DFT results

Task: estimate the LDA result for Ta$_{2}$CuRuNi$_{2}$Ga$_{2}$ [C222] (remark: doubtful: it includes the strain energy of another functional's geometry).
Answer: formation energy from the elements -0.28 eV per atom

Q: What does PBEsol give for Rh$_{3}$Cu$_{6}$In$_{2}$Sn [C2/m]?
A: The formation energy from the elements is -0.17 eV per atom.

Q: What does PET-MAD-S 1.6 (machine-learned potential) give for ZnLa$_{2}$ [Cmcm] (remark: doubtful: it relaxed to a cell whose proportions differ from the given one's by over 8%)?
A: The formation energy from the elements is -0.21 eV per atom.

Q: What does LDA give for LiTiRuSb [F-43m]?
A: The formation energy from the elements is -0.60 eV per atom.

Q: What does r2SCAN give for tetragonal TbCo₂B₂ [I4/mmm, No. 139] (remark: not the ground state)?
A: The formation energy from the elements is -0.52 eV per atom.

Task: estimate the HSE06 result for MgGa2 [P6/mmm] (remark: doubtful: it includes the strain energy of another functional's geometry).
Answer: formation energy from the elements -0.10 eV per atom
As measured, MgGa2 (phase not stated) has a formation enthalpy of -27.72 kJ/mol (derived from measured fusion and liquid mixing enthalpies, fusion and mixing calorimetry).

Q: What does HSE06 give for MgScTiCSn [Pmmm]?
A: The formation energy from the elements is -0.53 eV per atom.

Q: What does vdW-DF3-opt1 give for Pd5GaSe [P4/mmm] (remark: doubtful: it includes the strain energy of another functional's geometry)?
A: The formation energy from the elements is -0.35 eV per atom.

Q: What does HSE06 give for Pb3MgS3Se [R3m]?
A: The formation energy from the elements is -0.77 eV per atom.

Task: estimate the PBEsol result for Li2InRhO4 [P2/m].
Answer: formation energy from the elements -1.51 eV per atom

Q: What does RPA@r2SCAN give for BiAlO2S [P4mm]?
A: The formation energy from the elements is -1.90 eV per atom.

Task: estimate the WC result for Sr$_{2}$AuO$_{2}$Cl [R-3m] (remark: doubtful: it includes the strain energy of another functional's geometry).
Answer: formation energy from the elements -2.22 eV per atom

Q: What does r2SCAN+D3(BJ) give for Ti2PtS4Se2 [P3m1]?
A: The formation energy from the elements is -1.15 eV per atom.

Task: estimate the HSE06 result for Zr2Zn [I4/mmm].
Answer: formation energy from the elements -0.20 eV per atom

Q: What does SevenNet-l3i5 (machine-learned potential) give for Co$_{4}$FeNi$_{3}$ [Im-3m]?
A: The formation energy from the elements is 0.11 eV per atom.

Q: What does MACE-MPA-0 (machine-learned potential) give for ordered In$_{0.2}$Al$_{0.8}$Sb [I-4]?
A: The formation energy from the elements is -0.16 eV per atom.